When the band of the torsion of OH bonded to Si (one mode per cell) at the reacting site after the step O-HfCl3* + MeNH2 → O-HfCl2(NHMe)* + HCl (earlier: HfCl4 binds at O-H and loses Cl as HCl) on hydroxylated (101) face of α-cristobalite SiO2 with 4.9 OH nm⁻² present as single silanols (cell area 1.6 nm²) is calculated with DFT-PBEsol (remark: such values missed their lab check in r2SCAN+rVV10; another conformer than in r2SCAN+rVV10; the product may have lower forms), the vibrational frequency in the harmonic approximation is 919 cm⁻¹.